{"compound": "tetragonal La1 Mn2 P2", "space_group": "I4/mmm, No. 139", "method": "r²SCAN", "formation energy per atom [eV per atom]": -1.05}
{"compound": "alpha-titanium silicon carbide", "system": "spin-paired calculation", "method": "r²SCAN", "formation energy per atom [eV per atom]": -0.93}
{"compound": "orthorhombic Ni6 Y1 Zn6", "space_group": "Immm, No. 71", "method": "revTPSS", "formation energy per atom [eV per atom]": -0.29}
{"compound": "tetragonal Ag4 F5 Li1", "space_group": "I4, No. 79", "method": "r²SCAN+rVV10", "formation energy per atom [eV per atom]": -1.56}
{"compound": "rhombohedral Ca2 F1 P1", "space_group": "R-3m, No. 166", "method": "r²SCAN", "formation energy per atom [eV per atom]": -2.22}
{"compound": "tetragonal nitinol (TiNi)", "space_group": "I4/mmm, No. 139", "method": "r²SCAN", "formation energy per atom [eV per atom]": -0.35, "observed": "TiNi (phase not stated): formation enthalpy -67.8 kJ/mol"}
{"compound": "monoclinic Al4 O15 Sr6 Y2", "space_group": "P2/c, No. 13", "method": "r²SCAN", "formation energy per atom [eV per atom]": -3.35}
{"compound": "chalcopyrite copper gallium telluride", "system": "spin-paired calculation", "method": "r²SCAN+rVV10", "formation energy per atom [eV per atom]": -0.32, "observed": "CuGaTe2 (I-42d): formation enthalpy -168.2 kJ/mol"}